{"compound": "a Si dangling bond (backed by three N) near the interface of SiO2 on Si3N4", "system": "6.8 Å into the amorphous Si3N4 from interface 1", "method": "r²SCAN", "remark": "one site in one model; the glass itself may hold the carrier; a lower state of another sort isn't counted; the same calculation in HSE06 missed its lab check", "trap energy ET − EV for the +1/-1 transition, with respect to the a-Si3N4 valence band [eV]": 2.80}